compound	system	method	remark	result
gaseous VCl3(SH)	name: trichloro(sulfanyl)vanadium	G0W0@ωB97X-D3(BJ)//ωB97X-D3(BJ)	not checked against measurements	binding energy of occupied level 13 (counted from the highest, with levels of like energy grouped) 13.9 eV; binding energy of occupied level 14 (counted from the highest, with levels of like energy grouped) 13.9 eV; binding energy of occupied level 15 (counted from the highest, with levels of like energy grouped) 14.9 eV; binding energy of occupied level 16 (counted from the highest, with levels of like energy grouped) 14.9 eV; binding energy of occupied level 17 (counted from the highest, with levels of like energy grouped) 23.0 eV; binding energy of occupied level 18 (counted from the highest, with levels of like energy grouped) 25.0 eV
gaseous Nb(NtBu)H	name: (tert-butylimido)hydridoniobium	G0W0@ωB97X-D3(BJ)//ωB97X-D3(BJ)	not checked against measurements	binding energy of occupied level 13 (counted from the highest, with levels of like energy grouped) 17.3 eV; binding energy of occupied level 14 (counted from the highest, with levels of like energy grouped) 22.1 eV; binding energy of occupied level 15 (counted from the highest, with levels of like energy grouped) 22.4 eV; binding energy of occupied level 16 (counted from the highest, with levels of like energy grouped) 26.3 eV; binding energy of occupied level 17 (counted from the highest, with levels of like energy grouped) 38.6 eV
gaseous Se(iPr)	name: isopropylselenium	G0W0@ωB97X-D3(BJ)//ωB97X-D3(BJ)	not checked against measurements	binding energy of occupied level 13 (counted from the highest, with levels of like energy grouped) 21.9 eV; binding energy of occupied level 14 (counted from the highest, with levels of like energy grouped) 22.8 eV; binding energy of occupied level 15 (counted from the highest, with levels of like energy grouped) 25.6 eV
gaseous RuEt(CO)	name: carbonyl(ethyl)ruthenium	G0W0@ωB97X-D3(BJ)//ωB97X-D3(BJ)	not checked against measurements	binding energy of occupied level 13 (counted from the highest, with levels of like energy grouped) 15.4 eV; binding energy of occupied level 14 (counted from the highest, with levels of like energy grouped) 15.8 eV; binding energy of occupied level 15 (counted from the highest, with levels of like energy grouped) 17.8 eV; binding energy of occupied level 16 (counted from the highest, with levels of like energy grouped) 20.2 eV; binding energy of occupied level 17 (counted from the highest, with levels of like energy grouped) 24.5 eV; binding energy of occupied level 18 (counted from the highest, with levels of like energy grouped) 33.3 eV
gaseous CHClI	name: chloroiodomethyl radical	G0W0@ωB97X-D3(BJ)//ωB97X-D3(BJ)	not checked against measurements	binding energy of occupied level 13 (counted from the highest, with levels of like energy grouped) 23.0 eV; binding energy of occupied level 14 (counted from the highest, with levels of like energy grouped) 27.3 eV
gaseous IrCp(CO)(py)	name: carbonyl(cyclopentadienyl)(pyridine)iridium	G0W0@ωB97X-D3(BJ)//ωB97X-D3(BJ)	not checked against measurements	binding energy of occupied level 13 (counted from the highest, with levels of like energy grouped) 14.6 eV; binding energy of occupied level 14 (counted from the highest, with levels of like energy grouped) 14.7 eV; binding energy of occupied level 15 (counted from the highest, with levels of like energy grouped) 15.2 eV; binding energy of occupied level 16 (counted from the highest, with levels of like energy grouped) 15.4 eV; binding energy of occupied level 17 (counted from the highest, with levels of like energy grouped) 16.7 eV; binding energy of occupied level 18 (counted from the highest, with levels of like energy grouped) 16.8 eV
gaseous CoCl2(PH3)	name: dichloro(phosphine)cobalt	G0W0@ωB97X-D3(BJ)//ωB97X-D3(BJ)	not checked against measurements	binding energy of occupied level 13 (counted from the highest, with levels of like energy grouped) 12.3 eV; binding energy of occupied level 14 (counted from the highest, with levels of like energy grouped) 12.7 eV; binding energy of occupied level 15 (counted from the highest, with levels of like energy grouped) 13.0 eV; binding energy of occupied level 16 (counted from the highest, with levels of like energy grouped) 13.6 eV; binding energy of occupied level 17 (counted from the highest, with levels of like energy grouped) 14.0 eV; binding energy of occupied level 18 (counted from the highest, with levels of like energy grouped) 14.3 eV
gaseous ReO2(OMe)	name: methoxodioxorhenium	G0W0@ωB97X-D3(BJ)//ωB97X-D3(BJ)	not checked against measurements	binding energy of occupied level 13 (counted from the highest, with levels of like energy grouped) 28.6 eV; binding energy of occupied level 14 (counted from the highest, with levels of like energy grouped) 29.2 eV; binding energy of occupied level 15 (counted from the highest, with levels of like energy grouped) 32.3 eV
gaseous WOI	name: iodooxotungsten	G0W0@ωB97X-D3(BJ)//ωB97X-D3(BJ)	not checked against measurements	binding energy of occupied level 13 (counted from the highest, with levels of like energy grouped) 28.5 eV
gaseous IrCp(chd)	name: (1,3-cyclohexadiene)(cyclopentadienyl)iridium	G0W0@ωB97X-D3(BJ)//ωB97X-D3(BJ)	not checked against measurements	binding energy of occupied level 13 (counted from the highest, with levels of like energy grouped) 15.1 eV; binding energy of occupied level 14 (counted from the highest, with levels of like energy grouped) 16.2 eV; binding energy of occupied level 15 (counted from the highest, with levels of like energy grouped) 16.8 eV; binding energy of occupied level 16 (counted from the highest, with levels of like energy grouped) 17.7 eV; binding energy of occupied level 17 (counted from the highest, with levels of like energy grouped) 18.1 eV; binding energy of occupied level 18 (counted from the highest, with levels of like energy grouped) 19.2 eV
gaseous Ru(CO)(N2)	name: carbonyl(dinitrogen)ruthenium	G0W0@ωB97X-D3(BJ)//ωB97X-D3(BJ)	not checked against measurements	binding energy of occupied level 13 (counted from the highest, with levels of like energy grouped) 35.0 eV
gaseous OsOCl4	name: tetrachlorooxoosmium	G0W0@ωB97X-D3(BJ)//ωB97X-D3(BJ)	not checked against measurements	binding energy of occupied level 13 (counted from the highest, with levels of like energy grouped) 26.1 eV; binding energy of occupied level 14 (counted from the highest, with levels of like energy grouped) 31.6 eV